Calculated properties

## the gas-phase dissociative electron attachment e⁻ + SiCl2(NMe2)2 → SiCl(NMe2)2⁻ + Cl
ωB97M-V//ωB97X-D3(BJ) results
remark: not checked against measurements
0 K thermochemical threshold energy: 3.28 eV

## O⁻ + BI⁺ ion-pair channel of gas-phase BOI under electron impact
B2GP-PLYP-D3(BJ)//ωB97X-D3(BJ) results
remark: not checked against measurements
0 K thermochemical threshold energy: 16.25 eV

## gas-phase dissociative ionization e⁻ + HfBr(NMe2)2 → Hf(NMe2)2⁺ + Br + 2 e⁻
PBE0-D3(BJ)//ωB97X-D3(BJ) results
remark: not checked against measurements
0 K thermochemical threshold energy: 10.27 eV

## CF₃CH₂CHF + F⁻ channel of DEA to gaseous CF₃CH₂CHF₂, parent molecule: 1,1,1,3,3-pentafluoropropane
CCSD(T)//ωB97X-D3(BJ) results
remark: not checked against measurements
0 K thermochemical threshold energy: 1.75 eV

## gas-phase reaction e + GeCl₃(OSiH₃) → GeCl₃ + SiH₃O⁺ + 2e with rearrangement of the cation
PBE0-D3(BJ)//ωB97X-D3(BJ) results
remark: not checked against measurements
0 K thermochemical threshold energy: 10.40 eV

## gas-phase dissociative electron attachment e⁻ + TaCl2(NMe2) → TaCl(NMe2)⁻ + Cl
ωB97M-V//ωB97X-D3(BJ) results
remark: not checked against measurements; a ground state's spin is unsure; spin-contaminated
0 K thermochemical threshold energy: 4.13 eV

## gas-phase dissociative ionization e⁻ + In(NMe3) → In + NMe3⁺ + 2 e⁻
r²SCAN-D4//ωB97X-D3(BJ) results
remark: not checked against measurements
0 K thermochemical threshold energy: 7.91 eV

## gas-phase dissociative ionization e⁻ + TiCpMe2 → TiCpMe⁺ + CH3 + 2 e⁻
r²SCAN-D4//ωB97X-D3(BJ) results
remark: not checked against measurements
0 K thermochemical threshold energy: 8.54 eV